DFT results

CuAsSe₂ [Cm] by r²SCAN+rVV10 => Cu 3d projected DOS at the Fermi level (states/eV per Cu atom) 0.083, As 4s projected DOS at the Fermi level (states/eV per As atom) 0.003, As 4p projected DOS at the Fermi level (states/eV per As atom) 0.090, Se 4p projected DOS at the Fermi level (states/eV per Se atom) 0.082
ZnRhNiLa [R3m] by DFT (r2SCAN) => La 5d projected DOS at the Fermi level (states/eV per La atom) 0.73, La 4f projected DOS at the Fermi level (states/eV per La atom) 0.049, Ni 3d projected DOS at the Fermi level (states/eV per Ni atom) 0.52, Rh 4d projected DOS at the Fermi level (states/eV per Rh atom) 0.51, Zn 3d projected DOS at the Fermi level (states/eV per Zn atom) 0.018
AgBa₂Ge₂Si [Fmmm] by DFT (r2SCAN) => Ba 5d projected DOS at the Fermi level (states/eV per Ba atom) 0.19, Ag 4d projected DOS at the Fermi level (states/eV per Ag atom) 0.012, Ge 4s projected DOS at the Fermi level (states/eV per Ge atom) 0.008, Ge 4p projected DOS at the Fermi level (states/eV per Ge atom) 0.16, Si 3p projected DOS at the Fermi level (states/eV per Si atom) 0.065
Sn₃Pt₁₂Mn [P4/mmm] by DFT (r2SCAN) => Mn 3d projected DOS at the Fermi level (states/eV per Mn atom) 0.18, Pt 5d projected DOS at the Fermi level (states/eV per Pt atom) 0.58, Sn 5s projected DOS at the Fermi level (states/eV per Sn atom) 0.042, Sn 5p projected DOS at the Fermi level (states/eV per Sn atom) 0.075
SnAl₃Cu₄La₂ [P-4m2] by DFT (r2SCAN) => La 5d projected DOS at the Fermi level (states/eV per La atom) 1.12, La 4f projected DOS at the Fermi level (states/eV per La atom) 0.082, Cu 3d projected DOS at the Fermi level (states/eV per Cu atom) 0.13, Al 3p projected DOS at the Fermi level (states/eV per Al atom) 0.55, Sn 5s projected DOS at the Fermi level (states/eV per Sn atom) 0.032, Sn 5p projected DOS at the Fermi level (states/eV per Sn atom) 0.26
NiFe₂MnN [P4/mmm] by DFT (r2SCAN) => Mn 3d projected DOS at the Fermi level (states/eV per Mn atom) 0.32, Fe 3d projected DOS at the Fermi level (states/eV per Fe atom) 0.88, Ni 3d projected DOS at the Fermi level (states/eV per Ni atom) 0.55, N 2p projected DOS at the Fermi level (states/eV per N atom) 0.12
IrMgAc₂O₆ [P2₁/c] by DFT (r2SCAN) => Ac 6d projected DOS at the Fermi level (states/eV per Ac atom) 0.020, Ac 5f projected DOS at the Fermi level (states/eV per Ac atom) 0.008, Ir 5d projected DOS at the Fermi level (states/eV per Ir atom) 0.72, O 2p projected DOS at the Fermi level (states/eV per O atom) 0.074
Cr₂RbCs₂Br₇ [I4/mmm] by r²SCAN+U+rVV10 => Cr 3d projected DOS at the Fermi level (states/eV per Cr atom) 0.74, Br 4p projected DOS at the Fermi level (states/eV per Br atom) 0.073
InCoLa₃ [P1] by DFT (r2SCAN) => La 5d projected DOS at the Fermi level (states/eV per La atom) 0.82, La 4f projected DOS at the Fermi level (states/eV per La atom) 0.090, Co 3d projected DOS at the Fermi level (states/eV per Co atom) 0.54, In 5s projected DOS at the Fermi level (states/eV per In atom) 0.023, In 5p projected DOS at the Fermi level (states/eV per In atom) 0.38
Rh₅Ti₃ [Pbam] by DFT (r2SCAN) => Ti 3d projected DOS at the Fermi level (states/eV per Ti atom) 0.40, Rh 4d projected DOS at the Fermi level (states/eV per Rh atom) 0.42
Pt₂MnNb [P4/mmm] by DFT (r2SCAN) => Nb 4d projected DOS at the Fermi level (states/eV per Nb atom) 0.44, Mn 3d projected DOS at the Fermi level (states/eV per Mn atom) 0.23, Pt 5d projected DOS at the Fermi level (states/eV per Pt atom) 0.14
GaFe₄Cr [Imma] by DFT (r2SCAN) => Cr 3d projected DOS at the Fermi level (states/eV per Cr atom) 0.88, Fe 3d projected DOS at the Fermi level (states/eV per Fe atom) 0.55, Ga 4s projected DOS at the Fermi level (states/eV per Ga atom) 0.042, Ga 4p projected DOS at the Fermi level (states/eV per Ga atom) 0.15
W3Ni2N [P4132] by DFT (r2SCAN) => W 5d projected DOS at the Fermi level (states/eV per W atom) 0.35, Ni 3d projected DOS at the Fermi level (states/eV per Ni atom) 0.48, N 2p projected DOS at the Fermi level (states/eV per N atom) 0.077
Ga₅Co₂Ti₄ [P2/m] by DFT (r2SCAN) => Ti 3d projected DOS at the Fermi level (states/eV per Ti atom) 0.59, Co 3d projected DOS at the Fermi level (states/eV per Co atom) 0.33, Ga 4s projected DOS at the Fermi level (states/eV per Ga atom) 0.016, Ga 4p projected DOS at the Fermi level (states/eV per Ga atom) 0.15
InGaBi [P21/m] by r²SCAN+rVV10 => In 5s projected DOS at the Fermi level (states/eV per In atom) 0.10, In 5p projected DOS at the Fermi level (states/eV per In atom) 0.32, Ga 4s projected DOS at the Fermi level (states/eV per Ga atom) 0.11, Ga 4p projected DOS at the Fermi level (states/eV per Ga atom) 0.27, Bi 6s projected DOS at the Fermi level (states/eV per Bi atom) 0.046, Bi 6p projected DOS at the Fermi level (states/eV per Bi atom) 0.37
BiAgCa [Pnma] by r²SCAN+rVV10 => Ca 3d projected DOS at the Fermi level (states/eV per Ca atom) 0.002, Ag 4d projected DOS at the Fermi level (states/eV per Ag atom) 0.001, Bi 6s projected DOS at the Fermi level (states/eV per Bi atom) 0.001, Bi 6p projected DOS at the Fermi level (states/eV per Bi atom) 0.007
Co₁₂Sc₂B₇ [P-6] by DFT (r2SCAN) => Sc 3d projected DOS at the Fermi level (states/eV per Sc atom) 0.38, Co 3d projected DOS at the Fermi level (states/eV per Co atom) 0.99, B 2p projected DOS at the Fermi level (states/eV per B atom) 0.17
Ag₂PtCa₃ [Cmmm] by DFT (r2SCAN) => Ca 3d projected DOS at the Fermi level (states/eV per Ca atom) 0.65, Pt 5d projected DOS at the Fermi level (states/eV per Pt atom) 0.11, Ag 4d projected DOS at the Fermi level (states/eV per Ag atom) 0.025
Ga₃AuZr₂ [Fmmm] by DFT (r2SCAN) => Zr 4d projected DOS at the Fermi level (states/eV per Zr atom) 0.69, Au 5d projected DOS at the Fermi level (states/eV per Au atom) 0.13, Ga 4s projected DOS at the Fermi level (states/eV per Ga atom) 0.015, Ga 4p projected DOS at the Fermi level (states/eV per Ga atom) 0.14
Au3In2Ge [Cmc21] by DFT (r2SCAN) => Au 5d projected DOS at the Fermi level (states/eV per Au atom) 0.088, In 5s projected DOS at the Fermi level (states/eV per In atom) 0.14, In 5p projected DOS at the Fermi level (states/eV per In atom) 0.36, Ge 4s projected DOS at the Fermi level (states/eV per Ge atom) 0.068, Ge 4p projected DOS at the Fermi level (states/eV per Ge atom) 0.55
IrNi₆Fe₃ [P2₁/m] by DFT (r2SCAN) => Fe 3d projected DOS at the Fermi level (states/eV per Fe atom) 0.66, Ni 3d projected DOS at the Fermi level (states/eV per Ni atom) 0.54, Ir 5d projected DOS at the Fermi level (states/eV per Ir atom) 0.65
Ba₁₀Ge₇O₃ [P-6m2] by DFT (r2SCAN) => Ba 5d projected DOS at the Fermi level (states/eV per Ba atom) 0.35, Ge 4s projected DOS at the Fermi level (states/eV per Ge atom) 0.010, Ge 4p projected DOS at the Fermi level (states/eV per Ge atom) 0.34, O 2p projected DOS at the Fermi level (states/eV per O atom) 0.040
Ni5Cu2Ga [I4/mmm] by DFT (r2SCAN) => Ni 3d projected DOS at the Fermi level (states/eV per Ni atom) 0.63, Cu 3d projected DOS at the Fermi level (states/eV per Cu atom) 0.18, Ga 4s projected DOS at the Fermi level (states/eV per Ga atom) 0.088, Ga 4p projected DOS at the Fermi level (states/eV per Ga atom) 0.17
CuYBN [P4/nmm] by DFT (r2SCAN) => Y 4d projected DOS at the Fermi level (states/eV per Y atom) 0.34, Cu 3d projected DOS at the Fermi level (states/eV per Cu atom) 0.16, B 2p projected DOS at the Fermi level (states/eV per B atom) 0.35, N 2p projected DOS at the Fermi level (states/eV per N atom) 0.16
Mn₂CsP₂ [I4/mmm] by DFT (r2SCAN) => Mn 3d projected DOS at the Fermi level (states/eV per Mn atom) 0.86, P 3p projected DOS at the Fermi level (states/eV per P atom) 0.91
NiSnP [P21/c] by DFT (r2SCAN) => Ni 3d projected DOS at the Fermi level (states/eV per Ni atom) 0.15, Sn 5s projected DOS at the Fermi level (states/eV per Sn atom) 0.018, Sn 5p projected DOS at the Fermi level (states/eV per Sn atom) 0.084, P 3p projected DOS at the Fermi level (states/eV per P atom) 0.16
CuPt₂Mg₃ [Cmmm] by DFT (r2SCAN) => Pt 5d projected DOS at the Fermi level (states/eV per Pt atom) 0.20, Cu 3d projected DOS at the Fermi level (states/eV per Cu atom) 0.087
Y₆BSe₃S₂ [C2/m] by DFT (r2SCAN) => Y 4d projected DOS at the Fermi level (states/eV per Y atom) 0.59, B 2p projected DOS at the Fermi level (states/eV per B atom) 0.14, Se 4p projected DOS at the Fermi level (states/eV per Se atom) 0.074, S 3p projected DOS at the Fermi level (states/eV per S atom) 0.049
Na2LiMnAs2 [Ibam] by DFT (r2SCAN) => Mn 3d projected DOS at the Fermi level (states/eV per Mn atom) 0.24, As 4s projected DOS at the Fermi level (states/eV per As atom) 0.010, As 4p projected DOS at the Fermi level (states/eV per As atom) 0.48
Au₃Mg₃Sr [P6₃/m] by DFT (r2SCAN) => Sr 4d projected DOS at the Fermi level (states/eV per Sr atom) 0.36, Au 5d projected DOS at the Fermi level (states/eV per Au atom) 0.033
Ag₂RhMg₈ [Immm] by DFT (r2SCAN) => Rh 4d projected DOS at the Fermi level (states/eV per Rh atom) 0.40, Ag 4d projected DOS at the Fermi level (states/eV per Ag atom) 0.020
Pt₂Pd₂NiFe₄ [C2/m] by DFT (r2SCAN) => Fe 3d projected DOS at the Fermi level (states/eV per Fe atom) 0.68, Ni 3d projected DOS at the Fermi level (states/eV per Ni atom) 0.59, Pd 4d projected DOS at the Fermi level (states/eV per Pd atom) 0.23, Pt 5d projected DOS at the Fermi level (states/eV per Pt atom) 0.31